Calculated properties

Compound & System & Method & Remark & Energy released on binding free H and Cl atoms, with the system held at charge 0 throughout [eV] & Binding energy (positive if bound) relative to a free H atom and a free Cl atom (Fermi level at the VBM of 4H-SiC) [eV] & Binding energy (positive if bound) relative to a free H atom and a free Cl atom (Fermi level at mid-gap of 4H-SiC) [eV] & Binding energy (positive if bound) relative to a free H atom and a free Cl atom (Fermi level at the CBM of 4H-SiC) [eV] \\
\hline
O vacancy with added H and Cl near the interface of nitrided SiO2 on the polar faces of 4H-SiC & nitrided a-SiO$_2$ on 4H-SiC(0001), Si face, interface 1, 0.9 Å into the SiO$_2$ & r2SCAN & one site in one model; not checked against measurements & 6.31 & 6.31 & 6.31 & 6.31 \\